r2SCAN+rVV10 predicts that Ccce AuSn4(001) on Pmmn Cu3Al(100) has a work of separation per unit area of 1.86 J m-2, a smallest cross-interface atomic separation of 2.59 Å and a contact potential difference of -0.59 eV. r2SCAN+rVV10 gives hexagonal MoS2(0001) on cubic CsF(100) a work of separation per unit area of 0.22 J m-2, a smallest cross-interface atomic separation of 3.66 Å and an interface dipole of 0.06 eV. r2SCAN+rVV10 predicts that tetragonal Mo3B2(110) on rhombohedral Ti2O3(11-20) has a work of separation per unit area of 2.69 J m-2, a smallest cross-interface atomic separation of 1.96 Å and a contact potential difference of 1.05 eV. r2SCAN+rVV10 gives hexagonal WN(10-10) on orthorhombic Sr3P4(110) (remark: this method failed a lab check: work of separation) a work of separation per unit area of 1.06 J m-2.